First-principles data

| formula | symmetry | system | theory | remark | result |
|---|---|---|---|---|---|
| 2H-WTe2 | P63/mmc | - | optB88-vdW | doubtful | direction-averaged hole mass mh (harmonic mean) 0.506 m₀ |
| tetragonal LaScTaNbO8 | I-4, No. 82 | - | PBE | doubtful | direction-averaged hole mass mh (harmonic mean) 1.803 m₀ |
| monoclinic GaAl5PSb4As | Pm, No. 6 | - | PBE | - | direction-averaged hole mass mh (harmonic mean) 0.159 m₀; mixing enthalpy with respect to Pm GaAl5PAs5 and Pm GaAl5PSb5 10.26 meV atom⁻¹ |
| monoclinic ordered Hg0.25Zn0.75Te0.75Se0.25 | Cm, No. 8 | - | r2SCAN | - | direction-averaged hole mass mh (harmonic mean) 0.219 m₀; mixing enthalpy with respect to Cm HgZn3Se4 and Cm HgZn3Te4 14.03 meV atom⁻¹ |
| tetragonal GeO | P4/nmm, No. 129 | two-dimensional (2D) nanosheet, 1 monolayer | rev-vdW-DF2 | doubtful | direction-averaged hole mass mh (harmonic mean) 7.211 m₀ |
| rhombohedral YInAl2O6 | R3, No. 146 | - | PBE | - | direction-averaged hole mass mh (harmonic mean) 1.652 m₀; shear modulus (VRH average) 76.36 GPa; polycrystalline Young's modulus (Hill) 199.9 GPa; highest Gamma-point phonon wavenumber of the calculated cell 665.8 cm⁻¹; mixing enthalpy with respect to R32 InAlO3 and R32 YAlO3 -7.293 meV atom⁻¹; polycrystalline Poisson's ratio ν (Hill average) 0.309 |
| Cs3Mg3BrCl8 | Cm | - | PBEsol+D3(BJ) | - | direction-averaged hole mass mh (harmonic mean) 1.290 m₀; mixing enthalpy with respect to R-3m CsMgCl3 and R-3m CsMgBr3 1.087 meV atom⁻¹ |
| monoclinic ordered Sb2Se1.5Te1.5 | C2/m, No. 12 | two-dimensional (2D) nanosheet, 2 monolayers | r²SCAN+D3(BJ) | - | direction-averaged hole mass mh (harmonic mean) 0.396 m₀ |
| K3TaNbSbO9 | Amm2 | - | PBE | doubtful | direction-averaged hole mass mh (harmonic mean) 1.369 m₀ |
| Na3LiC2O6 | Cm | - | PBE | doubtful | direction-averaged hole mass mh (harmonic mean) 3.018 m₀ |
| InSe | - | two-dimensional (2D) nanosheet | PBEsol | - | direction-averaged hole mass mh (harmonic mean) 3.988 m₀ |
| monoclinic MoSSe | Cm, No. 8 | two-dimensional (2D) nanosheet, 2 monolayers | rev-vdW-DF2 | - | direction-averaged hole mass mh (harmonic mean) 1.321 m₀ |